Computed values

| Formula | System | Theory | Remark | Result |
|---|---|---|---|---|
| 2H-MoSe2:Br (P63/mmc, [Br] = 6.7×10²⁰ cm⁻³, 2.08% of Se sites) | bulk layered crystal, periodic array of neutral dopants, at the undoped r2SCAN+rVV10 lattice, no spin-orbit coupling | TASK on r2SCAN+rVV10 geometries | not checked against measurements; its carriers are neither clearly free nor bound | energy of the electron valley a fraction 0.25 from K toward H, referenced to the CBM, undoped host 0.032 eV; E_VBM − E_v(K) in the undoped host 0.330 eV; change on doping in the depth of the valence valley at K below the valence band edge -0.009 eV |
| 2H-WS2:F (P63/mmc, [F] = 7.7×10²⁰ cm⁻³, 2.08% of S sites) | bulk layered crystal, periodic array of neutral dopants, at the undoped r2SCAN+rVV10 lattice, site symmetry m, no spin-orbit coupling | r2SCAN on r2SCAN+rVV10 geometries | not checked against measurements; another form is close in energy, and other methods may prefer it | energy of the electron valley a fraction 0.25 from K toward H, referenced to the CBM, undoped host 0.169 eV; variation with doping of E_c − E_CBM for the valley at 0.25 of the way from K to H 0.013 eV |
| 2H-WS2:Se (P63/mmc, [Se] = 7.7×10²⁰ cm⁻³, 2.08% of S sites) | bulk layered crystal, periodic array of neutral dopants, at the undoped r2SCAN+rVV10 lattice, no spin-orbit coupling | r2SCAN on r2SCAN+rVV10 geometries | not checked against measurements | energy of the electron valley a fraction 0.25 from K toward H, referenced to the CBM, undoped host 0.168 eV; variation with doping of E_c − E_CBM for the valley at 0.25 of the way from K to H 0.022 eV |
| 2H-WSe2:Fe (P63/mmc, [Fe] = 6.7×10²⁰ cm⁻³, 4.17% of W sites) | bulk layered crystal, periodic array of neutral dopants, at the undoped r2SCAN+rVV10 lattice, site symmetry -6m2, no spin-orbit coupling | r2SCAN on r2SCAN+rVV10 geometries | not checked against measurements; another form is close in energy, and other methods may prefer it | energy of the electron valley a fraction 0.25 from K toward H, referenced to the CBM, undoped host 0.255 eV; E_VBM − E_v(K) in the undoped host 0.224 eV |
| 2H polytype of WSe2 (P63/mmc) with vanadium replacing 12.5% of the tungsten (2.0×10²¹ dopant atoms per cm³) | bulk layered crystal, periodic array of neutral dopants, at the undoped r2SCAN+rVV10 lattice, no spin-orbit coupling | LAK on r2SCAN+rVV10 geometries | not checked against measurements | energy of the electron valley a fraction 0.25 from K toward H, referenced to the CBM, undoped host 0.263 eV; variation with doping of E_c − E_CBM for the valley at 0.25 of the way from K to H -0.080 eV; E_VBM − E_v(K) in the undoped host 0.223 eV; change on doping in the depth of the valence valley at K below the valence band edge 0.083 eV |
| 2H-WSe2:Os (P63/mmc, [Os] = 6.7×10²⁰ cm⁻³, 4.17% of W sites) | bulk layered crystal, periodic array of neutral dopants, at the undoped r2SCAN+rVV10 lattice, site symmetry mm2, no spin-orbit coupling | TASK on r2SCAN+rVV10 geometries | not checked against measurements | energy of the electron valley a fraction 0.25 from K toward H, referenced to the CBM, undoped host 0.096 eV; variation with doping of E_c − E_CBM for the valley at 0.25 of the way from K to H 0.006 eV; E_VBM − E_v(K) in the undoped host 0.222 eV; change on doping in the depth of the valence valley at K below the valence band edge -0.032 eV |